DFT results

Q: What does B3LYP-D4/C-PCM give for the SiF3-GeH3 cluster model of SiGe at the second transition state of Si–Ge cleavage by F⁻(aq) (3 further explicit waters, etchant at 1 mol/L, associative path; at this point: Si-O forms)?
A: The Si-Ge distance (bond to the leaving group) is 2.404 Å, the magnitude of the imaginary frequency is 73 cm-1, the Si-O distance (forming bond) is 2.671 Å and the angle between the forming bond and the bond to the leaving group is 79 degrees.

Q: What does B3LYP-D4/C-PCM give for the third intermediate in the aqueous cleavage of the Si-Ge bond of SiH2F-GeH3 (a cluster model of SiGe) by F⁻ (3 further explicit waters, etchant at 1 mol/L, associative path; at this point: with the bond broken and a new group on the center)?
A: The Si-Ge distance (bond to the leaving group) is 4.482 Å, the Si-O distance (new bond) is 1.948 Å and the angle between the new bond and the bond to the leaving group is 42 degrees.

Task: estimate the B3LYP-D4/C-PCM result for the first intermediate in the aqueous cleavage of the Si-Ge bond of Si(OSiH3)2(GeH3)-GeH3 (a cluster model of SiGe under its native oxide) by HF (3 further explicit waters, etchant at 1 mol/L, associative path; at this point: adduct).
Answer: Si-Ge distance (bond to the leaving group) 2.406 Å, Si-F distance (new bond) 1.777 Å and angle between the new bond and the bond to the leaving group 89 degrees

Q: What does B3LYP-D4/C-PCM give for the third transition state for Si–Ge bond cleavage in SiH(GeH3)F-GeH3 (SiGe cluster model) by HF in water (3 further explicit waters, etchant at 1 mol/L, associative path; at this point: H transfer)?
A: The Si-Ge distance (bond to the leaving group) is 3.707 Å and the magnitude of the imaginary frequency is 120 cm-1.